Simulation summary

Crystal, Symmetry, System, Method, Result
Ga3PAs2, P3m1, "neutral P-on-Ga antisite (site 3 of 6), 36-atom cell", WC, computed energy separation between the highest filled and lowest empty states 0.000 eV
SnSi5C4Ge2, P3m1, "Ga substituting for Si (site 3 of 5), 20% Ga", GGA-PBE, average DOS within approximately ±0.4 eV of the Fermi level 0.112 states/eV per atom